Computed values

the Fe cluster of 4 atoms on β-Si$_3$N$_4$(10$\bar{1}$0) carrying 4.5 NH$_2$/nm² and 4.5 NH/nm² (putative global minimum, unreacted with the surface) was studied in PBEsol (remark: the same calculation in r2SCAN+rVV10 missed its lab check; an atom lies within the surface; rests on an intact structure that is metastable against reacting with the surface), where its E/atom above the bulk metal equals 2.43 eV, its average energy per atom needed to remove all atoms of the cluster from the surface to vacuum as free atoms equals 3.23 eV and its ΔE of fission into supported clusters of size 2 and 2 equals 3.46 eV.
an adsorbed Ta5 cluster on an α-cristobalite SiO$_2$(101) slab with areal densities of 2.4 nm⁻² for OSi(CH3)3 and 2.4 nm⁻² for OH (putative global minimum, unreacted with the surface) was studied in PBEsol (remark: the same calculation in r2SCAN+rVV10 missed its lab check; may include a change of the surface itself; an atom lies within the surface; rests on an intact structure that is metastable against reacting with the surface), where its E/atom above the bulk metal equals 3.32 eV and its average energy per atom needed to remove all atoms of the cluster from the surface to vacuum as free atoms equals 5.61 eV.
Co_2/m-ZrO$_2$($\bar{1}$11) (clean surface) (putative global minimum, unreacted with the surface) was studied in r²SCAN+rVV10 (remark: this method missed its lab check; the reference is hcp Co, though this method puts fcc lower), where its E/atom above the bulk metal equals 2.16 eV.
Ni ad-cluster of 2 atoms on Si(111) with full H termination, one H to each top Si atom (lowest-energy isomer located, incl. any surface reaction) was studied in rev-vdW-DF2 (remark: the same calculation in r2SCAN+rVV10 missed its lab check; an atom lies within the surface; the lowest form lies wholly beneath the top layer; it reacts with the surface, and a lower structure may well be missing), where its E/atom above the bulk metal equals 0.80 eV.